Formula  Symmetry  Case  Method  Remark  Change in the relaxed work of separation per Be atom (its segregation energy from the crystal to the new surface, negative if it embrittles) [eV]  Relative change in the relaxed work of separation (from the pure crystal's) [%]
Al  Fm-3m  cleavage through a sheet of Be on Al sites in the (111) plane, 3.63 Be per nm² or 1 per 4 primitive cells of the plane, neutral cell, cut between atomic planes 2.30 Å apart  r²SCAN+rVV10 on r²SCAN geometries  the same calculation in r2SCAN missed its lab check  0.17  4.4